Computed values

Within HSE06, Ta_{Mg} in ordered Mg0.5Zn0.5O [Pmc2_1] (ordered phase of the alloy) (remark: this charge state isn't settled) is found to have a shortest Ta–O bond length, q = +3 of 1.86 angstrom, a displacement of Ta from the lattice site in charge state +3 of 0.06 angstrom, a shortest Ta–O bond length, q = +2 of 1.92 angstrom and a displacement of Ta from the lattice site in charge state +2 of 0.14 angstrom.